DFT results

formula  space group  case  theory  result
cubic Al4GdY  No. 216  SL with (m, n) = (1, 1)  MACE-MPA-0 (machine-learned potential)  V/N 20.5 Å³ per atom
CoPdB2  P21/c  2 + 2 superlattice  PBEsol  average DOS within approximately ±0.4 eV of the Fermi level 0.468 states/eV per atom; Voigt–Reuss–Hill shear modulus 86.37 GPa; modulus of elasticity (Hill average) 235.1 GPa; Hill-averaged Poisson ratio 0.361; longitudinal sound velocity vl (polycrystalline) 6.745 km s⁻¹; transverse elastic wave velocity in the polycrystal 3.144 km s⁻¹
F2NpO2  -  2D sheet, two monolayers in the same orientation, oxygen above oxygen  BEEF-vdW  VBM depth below vacuum 7.80 eV
fluorite-type Al2Pt  -  -  LDA  average DOS within approximately ±0.4 eV of the Fermi level 0.387 states/eV per atom